When Hf3C2P (space group P-3m1) is calculated with GGA-PBEsol, the elastic constant C33 is 381.5 GPa, the elastic constant C44 is 173.8 GPa, the Poisson's ratio (Hill average) is 0.210, the longitudinal speed of sound in a polycrystal is 5.889 km/s, the transverse speed of sound in a polycrystal is 3.568 km/s and the elastic Debye temperature is 488.5 K.